Computed values

At the HSE06 hybrid DFT level, MgCd2Zn4Te7 (R3m) (+0.75% biaxial strain in the (0001) plane) shows a calculated energy band gap of 1.8 eV.

At the DFT (PBEsol) level, orthorhombic Ag₂GeS₃ (Cmc2₁) (under biaxial strain of +2.4% in the (100) plane, other dimensions fixed) (remark: doubtful: the gap is so narrow that the bands may be inverted) shows a harmonic average of the effective mass of holes over crystal directions of 0.870 m₀.

According to HSE06 hybrid DFT, wurtzite-stannite Cu2CdGeS4 (Pmn21) has a distance from sulfur to the furthest atom in its first coordination sphere of 2.561 Å.

According to RS-DDH, Ti4Co3IrP4 (P-43m) (on the lattice of Ti4Co3IrAs4) has a calculated energy band gap of 1.2 eV.